Simulation summary

- Fe4Cr in C2/m, monoclinic, +3.6% [001] uniaxial strain: PBEsol (remark: doubtful) unit-cell edge length a 11.47 Å, b-axis lattice constant 3.922 Å, lattice constant c 2.506 Å, theoretical density 8.199 g/cm³, mean nearest-neighbor separation 2.413 Å, shortest Cr–X distance (X in the first shell) 2.413 Å
- SnZrSrPbO6 in P4/mmm, tetragonal: PBEsol unit-cell edge length a 4.112 Å, lattice constant c 16.36 Å, theoretical density 7.212 g/cm³, mean nearest-neighbor separation 2.211 Å, shortest Zr–X distance (X in the first shell) 2.057 Å, longest Zr–X distance (X = first-shell neighbor) 2.085 Å